Simulation summary

Calculations on cubic VCo (Pm-3m) with mTASK yield a total magnetic moment per atom of 1.01 Bohr magnetons per atom.